Calculated properties

| Compound | Space group | Case | expt. | Theory | Remark | Result |
|---|---|---|---|---|---|---|
| Ni6CuAgAl4 | No. 139 | - | - | WC | - | density of states N(E) averaged over approximately E_F ± 0.4 eV 0.483 states/eV per atom |
| Ti2AlN MAX phase | - | P substitutional on N, 1-in-8 replacement | - | SevenNet-l3i5 (machine-learned potential) | - | substitution energy 2.2 eV |
| BeZn3S4 | No. 215 | - | - | OFR2 | - | formation enthalpy -1.0 eV per atom |
| Nb2W2Mo | No. 42 | (010) surface, 9.0 Å slab | - | DFT-HSE06 | - | density of states N(E) averaged over approximately E_F ± 0.2 eV 0.559 states/eV per atom |
| Ta2O5 | No. 65 | - | Ta2O5 (phase not stated): band gap 4.2 eV (300 K) | CAM-B3LYP | - | theoretical widest gap in the density of states around E_F 6.779 eV; theoretical HOMO-LUMO gap 6.779 eV |
| AuAg8 | No. 139 | (100) surface, 17.2 Å slab | - | GAM | doubtful: it includes the strain energy of another functional's geometry | specific surface energy 0.8 J/m² |
| MgSc5Ni4 | P4/mmm | (110) surface, 6.7 Å film | - | DFT-HSE06 | - | theoretical electronic band gap 0.0 eV |
| Zn6SSe5 | No. 25 | Cd substitutional on Zn (site 3 of 4), 1-in-24 replacement | - | DFT (LDA) | - | theoretical widest gap in the density of states around E_F 1.049 eV; theoretical HOMO-LUMO gap 1.049 eV |
| ordered La4AlSbSe1.5S0.5 | No. 12 | - | - | DFT-HSE06 | - | formation enthalpy -1.5 eV per atom |
| CuZn3Ga | Cmcm | (010) surface, 11.5 Å film | - | DFT-HSE06 | - | E_vac − E_F 4.0 eV |
| BiTe2 | No. 12 | S substitutional on Te (site 3 of 4), 1-in-24 replacement | - | PBEsol+D3 | doubtful: the k-points may have missed a band edge, or a crossing of bands | theoretical widest gap in the density of states around E_F 0.435 eV; theoretical HOMO-LUMO gap 0.435 eV |
| TiVO4 | Pmc21 | neutral V vacancy, 24-atom cell | - | DFT-r2SCAN | - | net magnetic moment of the simulation cell (spin only) 1 μ_B |
| Mg2Cd4Se3Te3 | No. 8 | neutral Cd vacancy defect (site 1 of 4), pure-element reservoirs, 36-atom supercell | - | PET-OMAD-S (machine-learned potential) | - | defect formation enthalpy ΔH_f 2.4 eV |
| V3CrAl5 | Imm2 | - | - | vdW-DF2 | doubtful: the cell isn't fully relaxed | density of states N(E) averaged over approximately E_F ± 0.4 eV 0.894 states/eV per atom; DOS spin polarization near E_F 9.57 %; highest spin magnetic moment among all atomic sites 1.148 μ_B; formation energy referenced to the I4/mmm phases of V4Al5 and Cr4Al5 6.800 meV atom⁻¹ |
| Rb2Hg2SnI4 | I4/mmm | - | - | DFT-HSE06 | - | average volume per atom 42 Å³/atom |
| RhAl3 | No. 194 | (0001) surface, 3.9 Å slab | - | DFT-r2SCAN | - | E_vac − E_F 3.4 eV |
| AgInBi | No. 71 | (100) surface, 8.3 Å slab | - | HSE03 | - | E_vac − E_F 4.1 eV |
| Ta2WMo6 | - | (100)-oriented slab, roughly 12 angstroms thick, using the ordered phase's crystallographic axes, outermost molybdenum atoms replaced by titanium | - | DFT-r2SCAN | - | E_vac − E_F 3.7 eV |
| SnMoSe3Te | No. 6 | nanosheet, 2 monolayers | - | DFT-r2SCAN | - | theoretical electronic band gap 0.0 eV |
| Rb2KCu3As2 | No. 166 | neutral Rb vacancy defect, pure-element reservoirs, 32-atom supercell | - | PET-MAD-S 1.6 (machine-learned potential) | - | defect formation enthalpy ΔH_f 1.1 eV |
| AuAg12Sn6 | No. 148 | neutral native Ag interstitial, 38 atoms/cell | - | BEEF-vdW | - | density of states N(E) averaged over approximately E_F ± 0.4 eV 0.297 states/eV per atom |
| ScGeTe3 | No. 11 | nanosheet, 1 layer thick | - | r2SCAN+rVV10 | - | density of states N(E) averaged over approximately E_F ± 0.2 eV 0.348 states/eV per atom |
| BaPd2Al5 | No. 71 | (010) surface, 18.3 Å slab | - | r2SCAN+SOC | - | E_vac − E_F 3.4 eV |
| IrWO5 | No. 38 | neutral Ir vacancy defect, 28 atoms/cell | - | HSEsol | - | density of states N(E) averaged over approximately E_F ± 0.4 eV 0.177 states/eV per atom |